Formula & Space group & Case & Functional & Ionization energy [eV] \\
\hline
Cu$_{2}$In$_{2}$S$_{3}$Se(110) surface & C2, No. 5 & top layer S, then In, from the bulk band edges & r²SCAN & 5.30 \\